Simulation summary

| Compound | Space group | System | Method | Electron affinity [eV] |
|---|---|---|---|---|
| AsIMg₂ | R3m | (112̄0)-oriented surface, 8.9 Å film | PBE | 3.8 |